Simulation summary

LDA run on V2CoNiSi2 (P-3m1), 2 + 2 superlattice finished: density of states within about 0.4 eV of the Fermi energy = 0.974 states/eV per atom
SevenNet-0 (machine-learned potential) run on TiWCoCu (Pm) (remark: doubtful: it relaxed to a cell whose proportions differ from the given one's by over 8%) finished: formation energy = -0.12 eV per atom
r²SCAN run on Cu2SiGeAs2S2 (R3m, #160), superlattice with 2/2 periodicity finished: average volume per atom = 19.5 Å³/atom
HSE06 run on NbMoWAl (P4/mmm), 1 + 1 superlattice finished: average volume per atom = 15.9 Å³/atom
MACE-MPA-0 (machine-learned potential) run on Ca2Co2SnSi (P4mm), 1 + 1 superlattice finished: polycrystalline shear modulus in the Voigt-Reuss-Hill approximation = 32.82 GPa, Young's modulus (Voigt–Reuss–Hill average) = 83.90 GPa, highest Γ-point phonon frequency of the simulation cell = 295.6 cm-1, isotropic Poisson ratio (VRH) = 0.278, speed of sound (longitudinal, polycrystalline) = 4.746 km/s, isotropic aggregate VS = 2.630 km/s
r²SCAN run on MgCdTeSe (Cm, #8), superlattice with 4/4 periodicity finished: average volume per atom = 24.6 Å³/atom
r²SCAN run on TiNi2Pt2 (P2/c, #13), superlattice with 2/2 periodicity finished: density of states within about 0.4 eV of the Fermi energy = 0.984 states/eV per atom, spin polarization ratio near the Fermi energy = -32.92 %, highest spin magnetic moment among all atomic sites = 0.949 Bohr magnetons
AM05 run on Fe3CuBi2Sb2Te4 (Pm, #6), superlattice with 1/1 periodicity (remark: not the ground state) finished: density of states within about 0.4 eV of the Fermi energy = 0.956 states/eV per atom, spin polarization ratio near the Fermi energy = -76.51 %, highest spin magnetic moment among all atomic sites = 2.785 Bohr magnetons
PBEsol run on Co4CuAg (P4/nmm, #129), superlattice with 2/2 periodicity finished: ρ = 9.671 g/cm³, average nearest-neighbour interatomic distance = 2.413 Å, cell length a = 2.602 Å, cell length c = 20.65 Å, average distance from Ag to its 12 nearest neighbors = 2.688 Å, average distance from Cu to its 12 nearest neighbors = 2.533 Å
TASK run on CuAgP2N4 (I-4, #82), superlattice with 1/1 periodicity finished: electron effective mass m* = 0.46 m0
PBEsol run on MnCo3Al4 (P4/mmm, #123) finished: density of states within about 0.4 eV of the Fermi energy = 0.529 states/eV per atom, spin polarization ratio near the Fermi energy = -15.98 %, highest spin magnetic moment among all atomic sites = 1.942 Bohr magnetons, magnetocrystalline anisotropy energy (MAE, easy axis positive) = 0.046 meV/atom, MAE density (easy axis if positive) = 0.639 MJ/m³, element-resolved orbital moment for the most magnetic element = 0.034 Bohr magnetons
N12 run on TaNb3Co2Ni2 (Cm, #8), superlattice with 2/2 periodicity (remark: doubtful: it includes the strain energy of another functional's geometry) finished: formation energy = -0.15 eV per atom